{"formula": "MgBeSn2As4", "sg": "I-4", "xc": "SCAN0", "calculated band-gap energy [eV]": 1.93}
{"formula": "Ge9C", "sg": "R3m", "xc": "DFT (PBEsol)", "formation energy from the elements [eV atom⁻¹]": 0.28}
{"formula": "LiNbO3-type magnesium titanium trioxide", "xc": "HISS", "isotropic shear modulus μ (Hill approximation) [GPa]": 101.9, "Young's modulus (Voigt–Reuss–Hill average) [GPa]": 259.6, "C11 [GPa]": 364.9, "C12 [GPa]": 138.8, "C13 [GPa]": 105.3, "C33 [GPa]": 308.5}
{"formula": "Lu5N4", "sg": "R-3m", "case": "on the lattice of Sc5N4", "xc": "rVV10", "min. optical phonon freq. at Γ (imag. as negative) [1/cm]": 62.56}
{"formula": "SnHg3STe3", "sg": "Pmm2", "xc": "DFT (PBEsol)", "crystallographic density Dx [g/cc]": 8.907, "nearest-neighbor distance averaged over all atoms [angstrom]": 2.835, "unit-cell edge length a [angstrom]": 4.215, "cell length b [angstrom]": 8.466, "cell length c [angstrom]": 5.932, "Hg-site bond distance averaged over the first neighbor shell [angstrom]": 2.974}
{"formula": "HfV2Rh9", "sg": "P-3m1", "xc": "DFT (r2SCAN)", "atomic volume [A^3/atom]": 14.0}
{"formula": "NbMo2CN2", "sg": "Amm2", "xc": "DFT (LDA)", "remark": "doubtful: it includes the strain energy of another functional's geometry", "formation energy from the elements [eV atom⁻¹]": -1.05}
{"formula": "Ta4Au", "sg": "I4/m", "xc": "hybrid DFT (HSE06)", "electronic density of states near the Fermi level (within about 0.2 eV) [states/eV per atom]": 0.684}
{"formula": "GaB", "sg": "R3m", "xc": "DFT (PBEsol)", "ρλ perpendicular to the c-axis [10⁻¹⁶ Ω m²]": 9.546, "ρλ figure of merit for c-axis transport [10⁻¹⁶ Ω m²]": 6.704}
{"formula": "W2Al", "sg": "I4/mcm", "xc": "TM", "formation energy from the elements [eV atom⁻¹]": 0.17}
{"formula": "Zr2Mo3Al", "sg": "R-3m", "xc": "r2SCAN+SOC", "electronic density of states near the Fermi level (within about 0.2 eV) [states/eV per atom]": 0.872}
{"formula": "SnGe4C", "sg": "Imm2", "case": "pressurized to 3 GPa", "xc": "OFR2", "electronic density of states near the Fermi level (within about 0.2 eV) [states/eV per atom]": 0.136}